Calculated properties

## glassy GaO (atomic ratio Ga:O = 40:60), Fe on the Ga site, mean across sites
HSE06 results
remark: this method failed its lab check; a learned potential made the glass
defect U_eff, charge state 0: 2.36 eV